Computed values

| Compound | Symmetry | Functional | Result |
|---|---|---|---|
| Li2Sc2PdPtAl2 | P-4m2 | DFT-r2SCAN | imaginary dielectric function ε2 (interband only) at 3 eV 11; imaginary dielectric function ε2 (interband only) at 5 eV 7.4 |
| cubic Cu2IrGa | F-43m | DFT-r2SCAN | 450 nm reflectance 51 %; 550 nm reflectance 59 %; 633 nm reflectance 60 %; 650 nm reflectance 60 % |
| tetragonal Rb4TlSbCl12 | P4/mmm | r2SCAN+rVV10 | mean Bader effective charge QB of Rb 0.88 e; mean Bader effective charge QB of Tl 1.37 e; mean Bader effective charge QB of Sb 2.33 e; mean Bader effective charge QB of Cl -0.60 e |
| Mg5TeSe4 | P3m1 | r2SCAN+rVV10 shifted to the HSE06 gap | n(E ⊥ c) at 589 nm 2.23; refractive index nc at 589 nm 2.26 |
| monoclinic TlCoZrSe3 | P21/m | r2SCAN+rVV10 | E above hull 5 meV atom⁻¹; cohesive energy of the solid 4.53 eV atom⁻¹; calculated density 6.70 g/cm3; ΔEf with SOC -0.937 eV atom⁻¹ |
| Ca2Cu4SnAs3 | P-4m2 | DFT-r2SCAN | DOS at EF 0.29 per eV per atom |
| orthorhombic Pd8Ga2Al | Immm | DFT-r2SCAN | optical dielectric constant (real part, 633 nm) -5.8; absorptive part ε2 of the complex permittivity for 633 nm light 21 |
| tetragonal SrScGe | P4/nmm | DFT-r2SCAN | zz component of the Sr electric-field-gradient tensor in its principal axis system -1.32 ×10²¹ V/m²; quadrupole asymmetry parameter for strontium 0.00; absolute value of eQV_zz/h at the strontium nucleus 9.74 MHz; highest Sr NQR frequency 1.62 MHz; zz component of the Sc electric-field-gradient tensor in its principal axis system 0.95 ×10²¹ V/m²; quadrupole asymmetry parameter for scandium 0.00 |
| monoclinic InGa2CrS6 | C2/c | DFT-r2SCAN | number of 5s electrons per indium atom in filled states 0.9; DOS-weighted average of E − E_VBM over occupied In 5s states -6.42 eV; number of 5p electrons per indium atom in filled states 1.5; number of 4s electrons per gallium atom in filled states 0.9; DOS-weighted average of E − E_VBM over occupied Ga 4s states -7.96 eV; number of 4p electrons per gallium atom in filled states 1.7 |
| tetragonal Ra2ZnGe2O7 | P-421m | DFT-r2SCAN | E above hull 0.0 meV atom⁻¹; cohesive energy of the solid 4.99 eV atom⁻¹; calculated density 6.29 g/cm3; ΔEf with SOC -2.319 eV atom⁻¹ |
| Ti2Mn2Fe2GaAl | P-4m2 | DFT-r2SCAN | C11 214 GPa; C12 23.9 GPa; C13 86.7 GPa; C33 153 GPa; C44 97.6 GPa; C66 35.8 GPa |
| tetragonal W2Mn2Fe2GaAl | P-4m2 | DFT-r2SCAN | average interband ε₂ between 800 and 2500 nm 42 |
| tetragonal Ti4Pt5Al | P4/mmm | DFT-r2SCAN | magnitude of the spin contribution to the titanium magnetic moment in the presence of SOC 0.50 μ_B |
| CsBa2Cr2F11 | I4/mmm | r2SCAN+U shifted to the HSE06 gap | n∞ 1.50; electronic contribution to the dielectric constant 2.26; n at 589 nm 1.51; zero-frequency electronic birefringence Δn(0) 0.006; birefringence at 589 nm 0.006; constringence 79 |
| tetragonal Ca2Cu4Si3P | P4mm | DFT-r2SCAN | imaginary dielectric function ε2 (interband only) at 0.5 eV 38; imaginary dielectric function ε2 (interband only) at 0.75 eV 18; imaginary dielectric function ε2 (interband only) at 1 eV 15; imaginary dielectric function ε2 (interband only) at 1.25 eV 9.8; imaginary dielectric function ε2 (interband only) at 1.5 eV 9.3; imaginary dielectric function ε2 (interband only) at 2 eV 13 |
| tetragonal BaPtAl | P4/nmm | r2SCAN+rVV10 | average Bader volume per Ba atom 32.1 Å3; average Bader volume per Pt atom 39.0 Å3; average Bader volume per Al atom 7.5 Å3 |
| Ti5TaC3 | C2/m | DFT-r2SCAN | average volume per atom 13.3 Å^3/atom |
| cubic TbTl3 | Pm-3m | DFT-r2SCAN | plasma frequency 6.40 eV; rms Fermi velocity ⟨v_F²⟩^(1/2) 9.46 ×10⁵ m/s; λ × ρ0 12.2 ×10⁻¹⁶ Ω m² |
| tetragonal Sc2Ir4GaAl | P4/mmm | DFT-r2SCAN | optical dielectric constant (real part, 633 nm) 3.0; absorptive part ε2 of the complex permittivity for 633 nm light 29 |
| MnP2O6 | C2/c | r2SCAN+U | effective electron mass in the c direction 0.48 m_0; me* along b 0.52 m_0; me* (⊥ bc) 0.55 m_0 |
| Ti2NiPdSn2 | Pm | DFT-r2SCAN | average volume per atom 18.4 Å^3/atom |
| triclinic BiMn2Cl8 | P-1 | r2SCAN+U+rVV10 | magnetic moment 0.00 Bohr magnetons per atom |
| Cs3Ag2NiCl9 | P-3m1 | r2SCAN+U+rVV10 | largest sphere-integrated spin magnetic moment 1.59 μ_B |
| rhombohedral Sc3ZrAu4 | R-3m | DFT-r2SCAN | zz component of the Zr electric-field-gradient tensor in its principal axis system -1.19 ×10²¹ V/m²; quadrupole asymmetry parameter for zirconium 0.00; absolute value of eQV_zz/h at the zirconium nucleus 5.08 MHz; highest Zr NQR frequency 1.52 MHz |